{"compound": "rhombohedral Li1 O3 Re1", "space_group": "R3c", "method": "HSE06", "calculated VBM–CBM gap [eV]": 0.40}